First-principles data

Task: estimate the DFT-PBEsol result for Ga5N3As2 (No. 160).
Answer: E_f -0.15 eV/atom

Q: What does r2SCAN+rVV10 give for HgGa4P4Te (R3m) (-1.2% biaxial strain in the (0001) plane)?
A: The mean atomic volume is 22.0 Å3/atom.

Task: estimate the DFT-HSE06 result for BaCuP (P63/mmc) (remark: doubtful).
Answer: theoretical band gap 0.26 eV

Task: estimate the mBEEF result for ordered YIn0.5Ga0.5N2 (No. 38).
Answer: mean atomic volume 15.8 Å3/atom

Task: estimate the DFT-PBEsol result for Y2CuZnP2O2 (No. 115) (remark: without LO-TO splitting).
Answer: highest phonon wavenumber at q = 0 (without LO–TO splitting) 543 cm^-1

Q: What does DFT-PBEsol give for LaPdMnGe2 (I-4m2) (+1% biaxial strain in the (110) plane)?
A: The N(E) within ~0.2 eV of EF is 0.513 states/eV per atom, the spin polarization P close to the Fermi level is -0.50 %, the maximum local spin moment is 3.399 μ_B, the strain energy is 1.994 meV per atom and the mean in-plane stress (negative in compression) is 1.679 GPa.

Task: estimate the LMBJ result for CaMg2Ga2N4 (No. 8).
Answer: theoretical band gap 3.05 eV

Q: What does DFT-r2SCAN give for ordered Sc0.75Al0.25N (No. 221) (-2.25% uniaxial strain along [001], other dimensions held)?
A: The strain energy is 8.121 meV per atom and the σ (uniaxial, tension positive) is -10.68 GPa.

Task: estimate the rev-vdW-DF2 result for BaCu2TiTe3Se (No. 1) (remark: doubtful).
Answer: effective mass of electrons 0.97 m₀

Q: What does DFT (LDA) give for Ba2Pt2Zn (Immm)?
A: The mean atomic volume is 24.3 Å3/atom.

Task: estimate the DFT-HSE06 result for CsRbGeCl4 (No. 107) (+2% uniaxial strain along [110], other dimensions held).
Answer: lowest zone-centre optic mode frequency (negative when imaginary) -135.3 cm^-1

Q: What does PET-OMat-S (machine-learned potential) give for ordered Sr0.5Ca0.5CuAs (No. 164)?
A: The mean atomic volume is 21.4 Å3/atom.